Computed values

Within RPBE on rescaled PBEsol geometries, cleavage through a sheet of Te on Co sites in the (0001) plane of cobalt (Co) (space group P6_3/mmc) (Te areal density 4.78 nm⁻², i.e. 1 per 4 in-plane primitive cells, uncharged cell, interlayer spacing 1.98 Å at the cut) (remark: the same calculation in PBEsol missed its lab check) is found to have a segregation energy per Te atom from the bulk to the relaxed fracture surface (negative for an embrittler) of -2.67 eV and a relative change in relaxed work of separation with respect to the pure crystal of -51.4 %.
Within PBEsol on rescaled r²SCAN geometries, cleavage through a sheet of Te on Si sites in the (111) plane of silicon (Si) (space group Fd-3m) (Te areal density 1.95 nm⁻², i.e. 1 per 4 in-plane primitive cells, uncharged cell, interlayer spacing 2.36 Å at the cut) (remark: not checked against measurements; may depend on the slab's thickness; less certain, as the guest may lift the face's reconstruction) is found to have a segregation energy per Te atom from the bulk to the relaxed fracture surface (negative for an embrittler) of -2.49 eV, a relative change in relaxed work of separation with respect to the pure crystal of -27.5 % and an ideal work of separation to form two relaxed surfaces of 2.06 J m⁻².